DFT results

Ti₂Ga₅(201) in No. 127; r2SCAN meta-GGA; surface energy 1.5 J/m²
ordered Ga₀.₇₅Al₀.₂₅P in No. 121; HSE06 hybrid DFT; magnetic moment 0.0 μB per atom
Ni3O4 in Fd-3m; r2SCAN meta-GGA; volume 10 Å³ per atom
Ta36Al12SiC11 in P2/m, no spin; r2SCAN meta-GGA; volume 15 Å³ per atom
In₃₁MoTe₁₆S₃₂ in No. 8; r2SCAN+rVV10 (remark: the magnetic order is undecided); largest atomic moment 1.75 μB; magnetisation 0.01 T; lead of parallel spins over the best other order 0.0 meV per magnetic atom
NbWNi₆(001) in No. 25; PET-MAD, on structures that it relaxed and DFT didn't (remark: on the first side of (001), next to Ni); barrier to splitting adsorbed H2S by a learned potential, which relaxed the structures 0.19 eV; transition-state energy for splitting H2S by a learned potential, which relaxed the structures -0.762 eV
Ca₃Mg₅Si₈O₂₄ in No. 1; r2SCAN meta-GGA; density 3.24 g/cm³; energy above competing phases 9 meV/atom; cohesive energy 6.16 eV/atom
LaCo2 in P6/mmm; r2SCAN meta-GGA; volume 20 Å³ per atom